{"compound": "Mo (molybdenum)", "space_group": "Im-3m", "system": "cleavage along a (100) plane doped with Ru at Mo sites, Ru coverage 2.52 atoms nm⁻² or 1 per 4 primitive 1×1 cells, no net cell charge, cleavage through a 1.58 Å interlayer gap", "method": "RPBE on rescaled r²SCAN geometries", "remark": "not checked against measurements; may be of another magnetic state", "change in the rigid work of separation per Ru atom (from the pure crystal's) [eV]": -1.18, "peak traction (in rigid separation, estimated at r2SCAN's peak opening) [GPa]": 34.9, "relative change in the peak traction (from the pure crystal's, estimated at r2SCAN's peak opening) [%]": -6.0}